DFT results

Calculations on cleavage through a sheet of Mn on Cu sites in the (100) plane of Cu (Fm-3m) (3.92 Mn per nm² or 1 per 4 primitive cells of the plane, neutral cell, cut between atomic planes 1.79 Å apart) with PBEsol on rescaled r2SCAN geometries (remark: not checked against measurements) yield a relaxed work of separation W_sep (both surfaces combined) of 3.70 J/m^2.
With PBEsol with a finer k-mesh on r2SCAN+rVV10 geometries, we obtain for an MFM capacitor at V = 0 (film: Pca21 Hf₀.₅Zr₀.₅O₂ (001), both electrodes: W (110)) (8 cation planes thick, ordered alloy, bcc W strained to fit the film, abrupt single-domain model, polarization counted from cubic fluorite, with Nb in place of all the outermost cations and 1/2 O added for each outermost cation at its top interface, at the top electrode) (remark: the same calculation in r2SCAN+rVV10 missed its lab check; includes any change in the interface's bonding) a change in electron Schottky barrier height on polarization reversal (P away from minus toward the electrode) of 0.08 eV.
Calculations on the surface reaction CH₃OH_ads → CH₃O_ads + H_ads on Mo(110) with 12.5 × 10¹⁴ cm⁻² of preadsorbed CO (surface cell area 1.12 nm²) with optB88-vdW//rev-vdW-DF2 (remark: not checked against measurements) yield a reaction energy with each species adsorbed separately of -0.82 eV.
Calculations on NH₃-assisted hydrolysis of the Si–N bond in the SiCN cluster model Si(CH₂SiH₃)(OH)₂-NHSiH₃ in aqueous solution (extra explicit waters: 3, etchant: 1 M, mechanism: associative) with ωB97M-V/C-PCM//B3LYP-D4 (remark: this method missed its lab check) yield a ΔG(separated reactants → reactant complex) at 25 °C of 27.4 kJ/mol, a relative Gibbs energy of TS1 (Si-O bond forming and H transfer, 25 °C, separated reactants taken as zero) of 71.7 kJ/mol, a free energy of intermediate 1 (adduct) at 25 °C with respect to the separated reactants of 64.8 kJ/mol, a ΔG of TS2 vs. separated reactants (H transfer, 25 °C) of 78.1 kJ/mol, a ΔG of the second intermediate vs. separated reactants (adduct, 25 °C) of 45.6 kJ/mol and a G_rel of the product complex (25 °C, reference: infinitely separated reactants) of -14.2 kJ/mol.
Calculations on the abstraction Ga(CH₃)₃(g) + NH₂(g) → Ga(CH₂)(CH₃)₂(g) + NH₃(g) with ωB97X-D3(BJ) yield a doublet TS entropy relative to isolated reactants (T = 298 K, p = 1 bar) of -154.7 J/(mol K) and a ΔZPVE from the separated reactants to the doublet TS of 2.7 kJ/mol.
Calculations on the reaction Pd* + NMe3(g) → Pd(NMe3)* at a top Pd atom (originally bonded to 4 Cl) on α-PdCl₂, (110) surface (1.55 nm² surface cell) with RPBE//r2SCAN+rVV10 (remark: not checked against measurements; a state may be metastable) yield a reaction energy of the ligand uptake step of 0.06 eV.
With r2SCAN+rVV10, we obtain for a loss peak (mostly the O-H stretch of OH bonded to Al; the higher in wavenumber of 2 such) in the infrared difference spectrum (after less before, reacting groups only, field normal to the surface, 20 cm-1 line width) of the step O-H* + HfCl4 → O-HfCl3* + HCl on amorphous Al₂O₃ with 7.2 OH/nm² (cell area 1.1 nm²) (remark: not checked against measurements; one small patch, and a learned potential made the glass; other bonds also changed, which the equation doesn't show; the product may have lower forms) an integrated IR intensity of a single line as high as the loss peak, per cell of 6.1 km/mol.
Calculations on an As DB [one Al, one Ga, one In back-bonded] near the Al₂O₃/As-terminated In₀.₅Ga₀.₅As(001) interface (1.1 Å into the In0.5Ga0.5As from interface 1, the upper As-terminated (001) face of In0.5Ga0.5As against Al2O3, total charge 0, reaction: As-H + H2O → As-OH + H2) with HISS + transition-state theory with a kT/h prefactor (remark: one path at one site in one model; an end point may not be fully relaxed; may include a change elsewhere in the stack; more than one step, with one saddle converged; not checked against measurements) yield a common logarithm of the forward rate coefficient in s⁻¹, with zero-point correction, at 125 °C of -10.2 and a common logarithm of the forward rate coefficient in s⁻¹, with zero-point correction, at 400 °C of -0.5.
With DD-PBE0 on HSE06 geometries, we obtain for Pt on Ge's site in diamond-cubic Ge (Fd-3m) (at the measured lattice, charge -1, spin 1/2, about Cs symmetry, nucleus: Ge with 1 Pt at 2.37 Å and 3 Ge at 2.40 to 2.49 Å, 2.37 Å from the atom with the most spin) (remark: sensitive to the k-mesh; rough, as it's sensitive to the k-mesh; the isotropic part lacks core polarization) an isotropic component of the germanium-73 hyperfine tensor of 5.08 MHz and a ⁷³Ge anisotropic hf coupling A_aniso (A∥ = A_iso + 2A_aniso) of 0.22 MHz.
Calculations on arsenic-site carbon in cubic ordered AlSb₀.₇₅As₀.₂₅ (#215) (alloy with ordered site occupancies) with r2SCAN+rVV10 yield an unpaired electron number in the q = 0 state of 1, an unpaired electron number in the q = -1 state of 0.0 and an on-site magnetic moment of C in the 0 charge state, integrated over the PAW sphere of 0.00 Bohr magnetons.
Calculations on an In atom (bonded to 5 O; to 6 O without the defect; 2.26 Å from the defect) at an O vacancy (charge +2; the missing O was bonded to 3 In; nearest metals In at 2.3 Å, In at 2.5 Å, In at 3.2 Å, In at 3.6 Å and In at 3.7 Å) in In-Zn-O in the amorphous phase (In:Zn at. ratio 5:1) with HSE06 on r2SCAN geometries (remark: such values missed their lab check, which had only other elements; a learned potential made the glass; includes a lasting rearrangement of the glass) yield a quadrupole coupling constant C_Q of ¹¹⁵In of 320 MHz.
Calculations on a free-standing (112̄0) slab, 0.68 nm thick, of hexagonal Ru (ruthenium metal) (#194) (slab of 5 atomic layers, ordered Cl adlayer (5 atoms/nm²) on the top surface, 300 K, transport along [11̄00]) with PBEsol on rescaled r2SCAN geometries (remark: not checked against measurements; functionals differ widely on its moments) yield a Sharvin conductance per unit width of 5.76 G₀/nm, a ballistic conductance per unit cross-sectional area of 0.663 ×10¹⁵ S/m², a ratio of ballistic conductance per cross-sectional area to that of the bulk of 0.468, an electrical conductivity normalized to the bulk value for the same constant relaxation time of 0.152 and a ballistic conductance ratio G/G_clean (same crystallographic direction) of 0.807.